First-principles data

formula  space group  theory  result
Rb3NaMg2Br8  P-3m1  r2SCAN+rVV10 shifted to the HSE06 gap  onset of direct absorption at 1 per μm 5.40 eV; computed onset above band gap 0.09 eV; onset of direct absorption at 10 per μm 6.36 eV; direct absorption at 589 nm 0.00 per μm; efficiency of an ideal solar cell 0.5 μm thick by direct absorption 0.0 %
AgAsSe  Pnma  r2SCAN+rVV10  absorption of a small sphere in water (400 to 700 nm) 9.8 μm²/μm³; absorption of a small sphere in water (700 to 1350 nm) 3.3 μm²/μm³
Bi$_{2}$Cl$_{2}$STe  P3m1, trigonal  r2SCAN shifted to the HSE06 gap with spin–orbit coupling  computed onset above band gap 0.00 eV; onset of direct absorption at 10 per μm 1.75 eV; direct absorption at 589 nm 14 per μm; efficiency of an ideal solar cell 0.5 μm thick by direct absorption 20.6 %
Ta3Nb2  I4/mmm  r2SCAN  permittivity at 633 nm (ε1) -2.9; permittivity at 633 nm (ε2) 9.2